crystal & space group & system & functional & peak figure of merit with electrons at 900 K for the lattice scaled from 300 K \\
\hline
MoMg$_3$O$_6$ & R3 & - & derived from AMSET without the carriers' screening of phonons (r2SCAN's bands fitted to HSE06's, with spin-orbit coupling), and from the phonons' Boltzmann equation (r2SCAN) & 0.080 \\
mercury sulfide & C2/c & temperature: 300 & derived from AMSET without the carriers' screening of phonons (r2SCAN's bands fitted to HSE06's, with spin-orbit coupling), and from the phonons' Boltzmann equation (r2SCAN+rVV10) & 1.10 \\
MoSI & F-43m & temperature: 300 & derived from AMSET without the carriers' screening of phonons (r2SCAN's bands fitted to HSE06's, with spin-orbit coupling), and from the phonons' Boltzmann equation (r2SCAN) & 1.16 \\
MoLiO$_2$ & P-1 & - & derived from AMSET without the carriers' screening of phonons (r2SCAN's bands fitted to HSE06's, with spin-orbit coupling), and from the phonons' Boltzmann equation (r2SCAN) & 0.38 \\
MoNaO$_2$ & P-1 & temperature: 300 & derived from AMSET without the carriers' screening of phonons (r2SCAN's bands fitted to HSE06's, with spin-orbit coupling), and from the phonons' Boltzmann equation (r2SCAN) & 0.32 \\
WYBaRbO$_6$ & P4$_2$/mmc & - & derived from AMSET without the carriers' screening of phonons (r2SCAN's bands fitted to HSE06's, with spin-orbit coupling), and from the phonons' Boltzmann equation (r2SCAN) & 0.42 \\
GaBa$_3$N$_3$ & P6$_3$/m & temperature: 300 & derived from AMSET without the carriers' screening of phonons (r2SCAN's bands fitted to HSE06's, with spin-orbit coupling), and from the phonons' Boltzmann equation (r2SCAN) & 0.28 \\